DFT results

crystal  space group  case  functional  remark  result  experiment
MgSn3O4  Pmm2  two-dimensional (2D) nanosheet, 1 layer  r2SCAN+D3(BJ)  -  E_f -1.6 eV/atom  -
Cs2PbSnI6  P4/mmm  -  DFT-PBEsol  -  ρ 4.751 g/cm³; mean nearest-neighbour distance 3.333 Å; unit-cell edge length a 6.178 Å; c lattice constant 12.39 Å; mean interatomic distance between iodine and its 2 nearest neighbouring atoms 3.092 Å  -
Si3C2Ge(100) surface  C2  10.2 Å film  PW91  -  electron affinity 4.6 eV  -
Nb  Im-3m  (110) surface, 7.0 Å film  DFT-PBE  -  mean nearest-neighbour distance 2.813 Å; geometric slab thickness excluding atomic radii 4.551 Å; minimum interatomic distance 2.813 Å  -
PtS2  P-3m1  two-dimensional (2D) nanosheet, 2 layers  PET-OMat-S+D3(BJ) (machine-learned potential)  -  energy of cleavage 0.6 J/m²  -
Co3O4  Fd-3m  neutral Vac_O center, 28-atom cell, O-rich  DFT-PBEsol  not the ground state  energy of formation 3.6 eV  -
ZnIn2S4  -  two-dimensional (2D) nanosheet  PBE+D3  doubtful  work function φ 6.6 eV  -
Bi2Te3  -  S_Te center (6-fold site) in a sheet, 1 in 21  DFT-PBE  -  E_vac − E_VBM 5.4 eV  -
MgCd4Se2Te3(100) surface  I-4m2  6.7 Å film  DFT-r2SCAN  doubtful: it includes the strain energy of another functional's geometry  specific surface energy 0.4 J/m²  -
HfZrZn2(110) surface  P4mm  6.5 Å film  DFT-PBE  -  DOS near E_F (about ±0.2 eV) 1.143 states/eV per atom  -
SnTiSe4  -  two-dimensional (2D) nanosheet  DFT-PBEsol  -  work function φ 5.7 eV  -
L12 TiPt3(111) surface  Pm-3m  6.8 Å film  MEAM (force field)  -  specific surface energy 2.2 J/m²  -
GeTe  -  (11-20) slab, about 13 Å thick, with Pb for the outermost Ge  DFT-HSE06  -  theoretical bandgap 0.9 eV  -
CoSi2  -  (110) slab, about 8 Å thick, with W for the outermost Si  DFT-PBEsol  -  mean nearest-neighbour distance 2.313 Å; z_max − z_min of the atomic positions 6.100 Å; minimum distance d_min from a substitution site to any atom in the rest of the slab 2.362 Å  -
wurtzite ZnS  P63mc  neutral Zn vacancy, 36-atom cell, Zn-rich  DFT-PBE  doubtful: it includes the strain energy of another functional's geometry  energy of formation 3.8 eV  -
GeSiC2  R3m  -  DFT-PBEsol  -  average volume per atom 11 Å³ per atom  -
NiSe2  Pa-3  neutral Vac_Ni center, 24-atom cell, Ni-rich  PET-OMat-S (machine-learned potential)  -  energy of formation 0.8 eV  -
Nb2WMo  P2/m  Sc_Nb center, 25% Sc  DFT (LDA)  -  DOS near E_F (about ±0.4 eV) 0.958 states/eV per atom  -
CrNi3(11-20) surface  P-6m2  3.7 Å film  DFT-PBEsol  -  work function φ 4.6 eV  -
SnGe2Sb2Te6  Cm  Cu_Ge center (site 1 of 2), 1 in 6  r2SCAN+rVV10  -  substitution energy E_sub 0.1 eV  -
RuMo(11-20) surface  R-3m  6.9 Å film  DFT-PBE  -  mean nearest-neighbour distance 2.617 Å; geometric slab thickness excluding atomic radii 5.252 Å; minimum interatomic distance 2.569 Å  -
hydrophilite (CaCl2)  -  -  DFT-HSE06  -  theoretical direct band gap 6.985 eV  band gap 10.5 eV (single crystal, XPS and quantum yield)
NbW2CrP2(110) surface  P4mm  4.5 Å film  DFT-r2SCAN  doubtful: it includes the strain energy of another functional's geometry  specific surface energy 1.7 J/m²  -
CaBe2Ge2-type LaNi2As2  -  -  DFT-PBEsol  -  DOS near E_F (about ±0.2 eV) 0.414 states/eV per atom  -